[r²SCAN] trigonal MgSe6Zn5 in No. 156: mean atomic volume = 23 Å³/atom
[r²SCAN+D3(BJ)-ATM] K3Mg2F7 in I4/mmm: mean atomic volume = 14 Å³/atom
[PBEsol] cubic NbTaV4 in No. 216: lowest Γ-point phonon frequency excluding acoustic modes (imaginary reported as negative) = 162.5 cm⁻¹, electron-phonon interaction constant lambda = 0.991, conduction-electron mean free path at 300 K = 1.769 nm
[r²SCAN] LaCuAs in P63/mmc: lowest Γ-point phonon frequency excluding acoustic modes (imaginary reported as negative) = 88.85 cm⁻¹
[r²SCAN] rhombohedral Ni2PtTe6 in No. 148: vL (polycrystal) = 2.988 km/s, S-wave velocity of the polycrystalline material = 1.623 km/s, Debye temperature (elastic) = 186.4 K
[PBEsol+D3(BJ)] rhombohedral S6SeZn7 in No. 160: electron effective mass m* = 0.16 mₑ
[PET-OMAD-S (machine-learned potential)] SrSnC in P4/nmm (remark: without LO-TO splitting): highest optical phonon frequency at Γ = 638 cm⁻¹
[PET-MAD-S 1.6 (machine-learned potential)] monoclinic AlBiGaP in No. 9: modulus of rigidity (Hill average) = 34.09 GPa, VRH-averaged elastic modulus E = 85.61 GPa, ω_max(Γ) of the simulation cell = 407.6 cm⁻¹, enthalpy of mixing ΔH_mix from the I-42d end members Al2PBi and Ga2PBi = 1.852 meV/atom, νH = 0.256, vL (polycrystal) = 4.354 km/s
[PET-OMat-S (machine-learned potential)] trigonal As2CaLaPd2 in No. 164: single-crystal elastic constant C44 = 26.58 GPa, νH = 0.340, vL (polycrystal) = 4.062 km/s, S-wave velocity of the polycrystalline material = 1.999 km/s, Debye temperature (elastic) = 237.5 K
[PBEsol0] alpha-BiFeO3 (remark: without LO-TO splitting): highest optical phonon frequency at Γ = 693 cm⁻¹; vs expt.: highest zone-centre phonon 525 cm⁻¹ (rhombohedral R3c, bulk sample, E mode, Raman spectroscopy)
[r²SCAN] orthorhombic Ba2KO5Sb in No. 71 (remark: doubtful): hole effective mass (harmonic mean over directions) = 1.866 mₑ
[HSE06] rock salt CTi in No. 225, -1% axial strain in the [111] direction: electronic DOS in a window of about ±0.2 eV centered on the Fermi energy = 0.099 states/eV per atom, strain energy per atom = 1.482 meV/atom, tension-positive uniaxial stress = -4.954 GPa
[rMS-RPBEl] tetragonal CoFeGe2Sc in No. 119, (001) biaxial strain, ε∥ = -2.25%, ε⊥ = 0: electronic DOS in a window of about ±0.2 eV centered on the Fermi energy = 0.523 states/eV per atom, strain energy per atom = 16.57 meV/atom, half-trace of the in-plane stress tensor (compression negative) = -7.663 GPa
[PBEsol] tetragonal CuNiPdSn in No. 119: mean atomic volume = 14 Å³/atom
[PBEsol] rhombohedral EuSeSnTe in No. 166: density = 6.684 g/cm3, mean nearest-neighbour (NN) spacing = 3.057 angstrom, length of lattice vector a = 4.382 angstrom, avg. NN distance at the Eu site (6 neighbors) = 3.095 angstrom
[r²SCAN+D3(BJ)-ATM] NaYAs2O7 in C2, +1% uniaxial strain along [100]: mean electronic dielectric constant ε∞ = 2.892, orientationally averaged refractive index in the long-wavelength limit = 1.701
[MVS] YGaN2 in P-4m2, +0.5% uniaxial strain along [100]: calculated bandgap = 1.1 eV
[PET-OMat-S (machine-learned potential)] tetragonal BiCuSr in No. 109: modulus of rigidity (Hill average) = 20.72 GPa, VRH-averaged elastic modulus E = 52.82 GPa, single-crystal elastic constant C11 = 65.90 GPa, single-crystal elastic constant C12 = 20.00 GPa, single-crystal elastic constant C13 = 24.44 GPa, single-crystal elastic constant C33 = 85.53 GPa
[PBEsol] tetragonal Mo3Nb2Ta in No. 123: ρλ perpendicular to the c-axis = 6.320 10⁻¹⁶ Ω m², c-axis resistivity–mean free path product = 7.207 10⁻¹⁶ Ω m², νH = 0.330, vL (polycrystal) = 5.692 km/s, S-wave velocity of the polycrystalline material = 2.864 km/s, Debye temperature (elastic) = 377.1 K
[r²SCAN] tetragonal F2O2PY in No. 115: density = 4.207 g/cm3, mean nearest-neighbour (NN) spacing = 2.079 angstrom, length of lattice vector a = 3.727 angstrom, cell length c = 5.395 angstrom, avg. NN distance at the P site (8 neighbors) = 2.304 angstrom
[PBEsol] rhombohedral CoHfNiSi3 in No. 160: lowest Γ-point phonon frequency excluding acoustic modes (imaginary reported as negative) = 112.4 cm⁻¹
[PBEsol] CoPS in Pmn21, +2% uniaxial strain along [100] (remark: without LO-TO splitting): highest optical phonon frequency at Γ = 461 cm⁻¹
[SCAN+rVV10] tetragonal AgInMg2O4 in No. 121: mean atomic volume = 14 Å³/atom
[SevenNet-0 (machine-learned potential)] Zr2Pt2GeSn in R3m: lowest Γ-point phonon frequency excluding acoustic modes (imaginary reported as negative) = 47.19 cm⁻¹